| compound | case | functional | reacting Mo···N separation at the transition state [Å] | reacting Mo···Cl separation at the transition state [Å] | reacting Cl···Cu separation at the transition state [Å] |
|---|---|---|---|---|---|
| bare Cu(100) | reaction [C6H6N]* + MoCl5 → Cl* + [C6H6N]MoCl4* at a full inhibitor layer of aniline (bound by aniline → C6H6N* + ½ H2; 3.9 per nm²), 1.01 nm² cell | r2SCAN+rVV10 | 2.09 | 3.30 | 2.22 |